Simulation summary

Q: What does ωB97M-V//r²SCAN+rVV10 give for SiH3(ads) on surface-fluorinated α-phase Al2O3(0001) with 15.3 bridging F per 100 Å² (adsorbed without dissociation, 0.73/nm²) (remark: not checked against measurements)?
A: The energy of adsorption, negative when adsorption is favorable is -0.17 eV.

Task: estimate the r²SCAN+rVV10 result for NbCl5 adsorbed on hydroxylated α-cristobalite SiO2(101) with 4.9 single Si–OH groups per nm² (adsorbed without dissociation, 0.61/nm²) (remark: this method missed its lab check).
Answer: energy of adsorption, negative when adsorption is favorable -1.08 eV